First-principles data

CaIn2Bi (P4/mmm, #123), neutral In-on-Bi antisite defect, periodic cell with 32 atoms by DFT-r2SCAN => density of states within about 0.4 eV of the Fermi energy 0.429 states/eV per atom
MnNi5Zn6 (Immm, #71) by DFT-HSE06 => density of states within about 0.4 eV of the Fermi energy 0.251 states/eV per atom, DOS spin polarization near E_F -11.12 %, maximum local spin moment 4.077 Bohr magnetons
(11-20)-oriented LiBaInCl6 surface (P312, #149), 6.6 Å thin film by HISS => calculated band gap 5.35 eV
PbSnS2 (P21/c, #14), two-dimensional crystal, 1-layer-thick film by DFT-HSE06 (remark: doubtful: it includes the strain energy of another functional's geometry) => E_form -0.46 eV atom⁻¹
Y3CBi (P63/mmc), (10-10) surface, 17.5 Å film by MVS => density of states within about 0.2 eV of the Fermi energy 0.820 states/eV per atom
Sc7Hf2 (P-31m, #162), neutral interstitial H atom, periodic cell with 27 atoms by DFT-PBEsol => density of states within about 0.4 eV of the Fermi energy 1.471 states/eV per atom
LaYAgZn (F-43m) by DFT-HSE06 => density of states within about 0.2 eV of the Fermi energy 0.640 states/eV per atom, average v_F 4.639 10⁵ m/s
V5Cr (Cmmm), Mn substituting for V (site 2 of 3), 5% Mn by DFT-r2SCAN => length of lattice vector a 4.084 Å, unit-cell edge length b 12.74 Å, lattice parameter c 2.941 Å, average distance from the impurity site to the 14 nearest atoms 2.702 Å, per-atom volume change ΔV/V_0 -1.160 %
V4Pt (R-3m, #166) by PET-MAD-S 1.6 (machine-learned potential) => lowest optical-branch frequency at the BZ center (negative for an imaginary mode) 152.3 1/cm
CuBiO2 (P-1, #2) by DFT-HSE06 => calculated maximum gap around the Fermi energy 2.072 eV, calculated energy of the lowest unoccupied state relative to the highest occupied state 2.072 eV
Zr3MoRu2Si3 (Cm, #8) by vdW-DF => density of states within about 0.4 eV of the Fermi energy 0.393 states/eV per atom
Ba2InO3Br (P4/nmm, #129), neutral missing O atom (next to 1 In), relative to the pure elements, supercell of 28 atoms by DFT-PBEsol => formation energy 4.24 eV